Nb₅TaAsP₅ (No. 8), neutral point defect As_Nb (site 5 of 5), 36-atom cell
functional: DFT (PBEsol)
average outward breathing displacement of the defect's nearest neighbours: 0.051 angstrom
largest displacement of a host atom: 0.103 angstrom

Zn₂MgO₃ (No. 164), neutral point defect V_Zn, under +3% of biaxial strain in the (0001) plane ({111} on the underlying cubic axes), 24-atom cell
functional: DFT (PBEsol)
average outward breathing displacement of the defect's nearest neighbours: 0.134 angstrom
largest displacement of a host atom: 0.150 angstrom

ZrHfN₂ (No. 123), neutral point defect V_Zr, 32-atom cell
functional: DFT (PBE)
average outward breathing displacement of the defect's nearest neighbours: 0.042 angstrom
largest displacement of a host atom: 0.057 angstrom

rhombohedral antimony triselenide, neutral point defect Sb_Se (6-fold site), 35-atom cell
functional: PBE+D3(BJ)
average outward breathing displacement of the defect's nearest neighbours: 0.022 angstrom
largest displacement of a host atom: 0.132 angstrom

CuAu-ordered GaInP₂ (No. 115), neutral point defect V_P, 32-atom cell
functional: DFT (PBEsol)
average outward breathing displacement of the defect's nearest neighbours: -0.186 angstrom
largest displacement of a host atom: 0.491 angstrom

Cd₂MgO₃ (No. 164), neutral point defect V_O (next to 3 Cd and 3 Mg), 24-atom cell
functional: DFT (PBE)
average outward breathing displacement of the defect's nearest neighbours: 0.004 angstrom
largest displacement of a host atom: 0.152 angstrom

Al₆Cu₂AgCo (No. 156), neutral point defect Co_Cu (next to 8 Al and 3 Co), 30-atom cell
functional: DFT (PBEsol)
average outward breathing displacement of the defect's nearest neighbours: -0.050 angstrom
largest displacement of a host atom: 0.111 angstrom

manganese monoxide (No. 166), neutral point defect V_O, 28-atom cell
functional: DFT (PBE)
average outward breathing displacement of the defect's nearest neighbours: -0.098 angstrom
largest displacement of a host atom: 0.099 angstrom

In₂AgNa₃ (No. 227), neutral point defect V_Na, 24-atom cell
functional: r2SCAN meta-GGA
average outward breathing displacement of the defect's nearest neighbours: -0.036 angstrom
largest displacement of a host atom: 0.133 angstrom

TiHfSi₂O₈ (No. 65), neutral point defect V_O (next to 1 Hf, 1 O and 2 Si), 24-atom cell
functional: DFT (PBE)
average outward breathing displacement of the defect's nearest neighbours: 0.170 angstrom
largest displacement of a host atom: 0.392 angstrom

SnPbBr₂I₂ (No. 160), neutral point defect Br_I (next to 3 Sn), 24-atom cell
functional: PBE+D3(BJ)
average outward breathing displacement of the defect's nearest neighbours: -0.041 angstrom
largest displacement of a host atom: 0.056 angstrom

AlInPSb (No. 160), neutral point defect V_In, 28-atom cell
functional: r2SCAN meta-GGA
average outward breathing displacement of the defect's nearest neighbours: -0.075 angstrom
largest displacement of a host atom: 0.115 angstrom

RbZn4As3 (P4/mmm), neutral Zn vacancy, 32-atom cell
functional: r2SCAN meta-GGA
average outward breathing displacement of the defect's nearest neighbours: -0.091 angstrom
largest displacement of a host atom: 0.178 angstrom

NbTaAl₂N₄O₂ (No. 1), neutral point defect V_N (site 4 of 4), 30-atom cell
functional: DFT (PBE)
average outward breathing displacement of the defect's nearest neighbours: -0.096 angstrom
largest displacement of a host atom: 0.156 angstrom

L21 Ni₂MnSi, neutral point defect V_Si, 32-atom cell
functional: DFT (PBEsol)
average outward breathing displacement of the defect's nearest neighbours: 0.002 angstrom
largest displacement of a host atom: 0.032 angstrom

Ga₃InO₆ (No. 8), neutral point defect V_O (site 3 of 6), 30-atom cell
functional: DFT (PBE)
average outward breathing displacement of the defect's nearest neighbours: -0.031 angstrom
largest displacement of a host atom: 0.288 angstrom

Al₃B₅N₈ (No. 8), neutral point defect V_N (site 7 of 8), 32-atom cell
functional: r2SCAN meta-GGA
average outward breathing displacement of the defect's nearest neighbours: 0.114 angstrom
largest displacement of a host atom: 0.199 angstrom

GeSiO₄ (No. 5), neutral point defect V_Si, 36-atom cell
functional: r2SCAN meta-GGA
average outward breathing displacement of the defect's nearest neighbours: -0.143 angstrom
largest displacement of a host atom: 0.859 angstrom

La2H5 (I41/amd), neutral La vacancy, 28-atom cell
functional: DFT (PBEsol)
average outward breathing displacement of the defect's nearest neighbours: 0.268 angstrom
largest displacement of a host atom: 0.434 angstrom

BST50 (No. 8), neutral point defect V_O (site 3 of 4), 30-atom cell
functional: DFT-LDA
average outward breathing displacement of the defect's nearest neighbours: 0.092 angstrom
largest displacement of a host atom: 0.145 angstrom

hafnium trialuminide (No. 12), neutral point defect V_Hf, 32-atom cell
functional: r2SCAN meta-GGA
average outward breathing displacement of the defect's nearest neighbours: -0.049 angstrom
largest displacement of a host atom: 0.119 angstrom

cubic SrTiO3 (Pm-3m), neutral Sr vacancy, 35-atom cell
functional: DFT (PBEsol)
average outward breathing displacement of the defect's nearest neighbours: 0.078 angstrom
largest displacement of a host atom: 0.092 angstrom

ZnMg₃O₄ (No. 221), neutral point defect V_O (next to 6 Mg), 32-atom cell
functional: DFT (PBEsol)
average outward breathing displacement of the defect's nearest neighbours: 0.018 angstrom
largest displacement of a host atom: 0.018 angstrom

MoWSe₃Te (No. 156), neutral point defect V_Se (site 6 of 6), 36-atom cell
functional: rev-vdW-DF2
average outward breathing displacement of the defect's nearest neighbours: -0.081 angstrom
largest displacement of a host atom: 0.086 angstrom